First-principles data

ordered WGe0.25Si1.75 (space group Pm), In incorporated on the Si sublattice (site 4 of 7), 7.14% In substitution by DFT (PBE) => electronic DOS in a window of about ±0.4 eV centered on the Fermi energy 0.206 states/eV per atom
zinc blende CuI (110), 4.2 Å slab by DFT (PBEsol) => mean nearest-neighbour distance 2.505 Å, distance between the top and bottom atomic planes of the slab 2.493 Å, minimum atomic pair distance r_min 2.505 Å
Ta3TiO8 (space group P2/m) by DFT (PBEsol) => E_form -2.82 eV/atom
Ge2CO2 (space group I-4m2), two-dimensional crystal, layer count 2 by LAK (remark: doubtful) => hole effective mass (harmonic mean over directions) 0.612 m₀
TiWCo4 (space group P-6m2) by MACE-MPA-0 (machine-learned potential) => bulk elastic modulus 197 GPa
SnTiO4 (100) (space group I-4m2), 7.7 Å slab by DFT (PBEsol) => EA 4.41 eV
ordered PdGe0.5Si0.5 (100) (space group Pmn2_1), 5.2 Å slab by WC => electronic DOS in a window of about ±0.2 eV centered on the Fermi energy 0.362 states/eV per atom
MoSi3C4 (space group P3m1), neutral Si on the Mo site, 32-atom simulation cell by GFN1-xTB (tight binding) => electronic DOS in a window of about ±0.4 eV centered on the Fermi energy 0.226 states/eV per atom